Computed values

Crystal, Functional, Remark, n-type barrier height [eV], p-type barrier height [eV]
HfGe/Si(111) metal-semiconductor junction, r2SCAN with HSE06 band edges, -, 0.0401, 1.08
Fd-3m TiW(100) [bcc (100)] on P41212 SiO2(001), r2SCAN+rVV10 with HSE06 band edges, this method failed a lab check: a barrier's change between two metals on one substrate, 2.99, 4.57
cubic NiAl(110)/rhombohedral NaScO2(10-14) interface, r2SCAN+rVV10 with HSE06 band edges, this method failed a lab check: a barrier's change between two metals on one substrate, 2.30, 3.49
α-MoB(001)/orthorhombic AlGaN2(010) [wurtzite (10-10)] interface, r2SCAN+rVV10 with HSE06 band edges, this method failed a lab check: a barrier's change between two metals on one substrate, 2.06, 2.33